Computed values

compound & symmetry & case & theory & remark & result & lab value \\
\hline
CaBaNH & P6$_3$mc, hexagonal & +2.4% uniaxial deformation along [0001], cell otherwise fixed & vdW-DF-cx & doubtful & hole mass (harmonic mean over directions) 1.767 m_e & - \\
Y3NbO7 & Pnma & - & MACE-MPA-0+D3(BJ) (machine-learned potential) & - & energy of formation -3.51 eV/atom & - \\
MnTe & F-43m & -1.5% biaxial strain in the (111) plane & HSE06 & doubtful & theoretical band gap 1.09 eV & MnTe (zincblende, F-43m): band gap = 3.2 eV (film) \\
C$_2$BiO$_3$ & C2/m, monoclinic & - & HSE06 & - & theoretical smallest direct gap 3.777 eV & - \\